First-principles data

Crystal; Symmetry; Case; Method; Magnetization M [μB/atom]
monoclinic FeCo2Pt4Ni; P2/m; -; DFT-PBEsol; 1.1
monoclinic CuWO3F2; P21/m; -; PBEsol+U; 0.1
tetragonal Co2NiGa; P4/mmm; spins up-down-up-down; TM; 0.0
MgCdCo2Ni2In2; P-4m2; at 6 GPa; MS-PBEl; 0.3